DFT results

formula, space group, case, theory, remark, result
gaseous PbOCl, -, name: chlorooxolead, ωB97X-D3(BJ), -, zero-point vibrational energy 0.061 eV
"Si(100)-(2×1), with one OH and one H on each dimer, and every OH on the same side of the row", -, "band of the bend of SiH bonded to three Si (8 modes per cell), 1.2 nm² cell", r2SCAN+rVV10, "not checked against measurements; this method's intensities are noisy on Si and Ge, and weak ones by twofold or more", "infrared intensity I⊥ (per cell, field perpendicular to the surface plane) 3.7 km/mol"
gaseous SnH3Me, -, name: trihydrido(methyl)tin, ωB97M-V//ωB97X-D3(BJ), not checked against measurements; the ion is at best metastable, electron affinity E(optimized neutral) − E(optimized anion) -0.63 eV; vertical electron detachment energy of the anion 0.85 eV
amorphous In-Ga oxide (In:Ga = 3:1), -, "Ga atom (neighbours O at 1.81, 1.83 and 1.92 Å; H at 1.60 Å; nearest metal Ga at 3.06 Å; 1.6 Å from the defect) at an O vacancy holding two H (charge +2; as one H on metal and a hydroxyl; the missing O was bonded to 2 In and 2 Ga; nearest metals Ga at 2.0 Å, In at 2.2 Å, Ga at 2.2 Å, In at 2.7 Å and Ga at 3.4 Å)", r²SCAN, "not checked against measurements; a learned potential made the glass; without the cell's charged background, about 0.2 eV higher per unit of positive charge; with the core hole its sign may differ", "Ga 1s XPS binding energy shift (initial-state approximation) referenced to the mean of all Ga sites in the defect-free film 0.62 eV; ΔEB(Ga 1s, initial state) with respect to the same site in the defect-free cell 0.89 eV"
monoclinic HfO2, P21/c, "Na on Hf's site, net spin 1 μB at charge -2 and 0 μB at charge -3", HISS, one charge is never the lowest (negative U), mass-weighted displacement ΔQ between charge states -2 and -3 3.54 amu^½ Å; maximum displacement of any atom between the q = -2 and q = -3 geometries 0.25 Å
amorphous InGaZnO4 generated with a cooling rate of 3 K/ps, -, "O atom (bonded to 2 Ga and 2 Zn at 1.85 to 2.13 Å), undefected host, quenched structure no. 5", r2SCAN with semicore states, such values missed their lab check; a learned potential made the glass, ¹⁷O NMR quadrupolar coupling parameter C_Q -3.46 MHz
"B-substituted Al0.67Sc0.33N in the layered hexagonal phase, kept flat, with B at 16.7% cation-site occupancy", -, "epitaxially strained to the (0001) plane of the wurtzite phase at +1% biaxial strain, single Al24Sc16B8N48 SQS", r2SCAN+rVV10, not checked against measurements, ΔE vs. wurtzite film 179.3 meV per formula unit
CH3N(C)CHC* dissociation into CH3NC* and CHC* on the Al/Co-terminated CoAl(110) surface, -, -, harmonic transition-state theory on rev-vdW-DF2, this method missed its lab check on barriers; a much lower path may exist, "log₁₀(k_−1/s⁻¹), reverse step, per site with θ = 1 for each reacting adsorbate, T = 300 °C 2.3"
H3O⁺-mediated Si–O bond hydrolysis in Si(OH)2F–OSiH3 (SiO2 cluster model) in aqueous solution, -, "3 additional explicit H₂O, etchant at 1 mol L⁻¹, associative reaction path", PBE0-D3(BJ)/SMD//B3LYP-D4, "this method missed its lab check; probably too high, as the hydronium must stay beside the bond", "Gibbs free energy of association of the separated reactants into the reactant complex at 25 °C 25.5 kJ mol⁻¹; ΔG for forming the first intermediate, an adduct, from the separate reactants at 25 °C 60.1 kJ mol⁻¹; G(TS2, 2 H transfers) − G(separated reactants) at 25 °C 81.9 kJ mol⁻¹; G(INT2, adduct) − G(separated reactants) at 25 °C 76.6 kJ mol⁻¹; ΔG(separated reactants → Si-O cleavage TS3) at 25 °C 80.9 kJ mol⁻¹; Gibbs free energy of the product complex relative to the separated reactants at 25 °C 48.8 kJ mol⁻¹"
Σ3 (111)[1-10] symmetric tilt grain boundary in fluorite CoSi2, -, -, RPBE, not checked against measurements; may include another fault beside the boundary; a lower structure may exist; the cut leaves faces that lie above the crystal's plain ones, W_sep (work of separation) 2.42 J m-2
Cu3P, P-3m1, r²SCAN geometry, r2SCAN + Boltzmann transport with a constant mean free path, this method missed its lab check; the lattice has imaginary phonons at 295 K in one or more functionals; a component's sign depends on the scattering that is assumed, "ordinary Hall effect (OHE) coefficient in a weak a-axis magnetic field at 295 K (negative for electrons) 0.545 ×10⁻¹⁰ m³/C; weak-field ordinary Hall constant at 295 K for a c-axis field (positive if hole-like) 3.77 ×10⁻¹⁰ m³/C; ordinary RH at 295 K (low-field limit, directional average, negative if electron-like) 1.62 ×10⁻¹⁰ m³/C"
gaseous WO(NMe2)2, -, name: bis(dimethylamido)oxotungsten, ωB97X-D3(BJ), -, stockholder (Hirshfeld) charge on W 0.37 e; stockholder (Hirshfeld) charge on O -0.36 e; net charge on each dimethylamido ligand from Hirshfeld population analysis -0.01 e
InAs, F-43m, "C_As at the (111) intrinsic stacking fault, q = -1", r2SCAN (VASP), -, "Q_Bader(C), site nearest the fault plane -1.2 e; minimum C–In separation for the site nearest the fault plane 2.256 Å; off-center displacement of C at the site closest to the fault plane 0.00 Å; net atomic charge of C from Bader analysis, far from the fault -1.1 e; minimum C–In distance far from the fault plane 2.255 Å; distance of the C atom from its ideal site in the bulk-like region far from the fault 0.01 Å"
Nb impurity at the bcc-Mo Σ19(116)[1-10] STGB, -, one impurity atom per 0.61 nm², RPBE, only its sign in r2SCAN was checked against measurements, "Rice-Wang embrittlement energy per solute atom, signed negative for embrittlers and positive for cohesion enhancers, solute not redistributed after cleavage 0.37 eV"
"cleavage of the Al–CH3CH(CH2)CH3 bond in adsorbed Al(CH3CH(CH2)CH3)(CH2CHCH2), yielding Al(CH2CHCH2)* + CH3CH(CH2)CH3*, on Al/Ir-terminated IrAl(110)", -, -, rev-vdW-DF2, this method puts whole depositions too far uphill, reaction energy for separately adsorbed reactants and products 0.35 eV
Cu3Au-type TaIr3, -, r²SCAN geometry, LAK, -, mean Fermi velocity vF 8.17 ×10⁵ m/s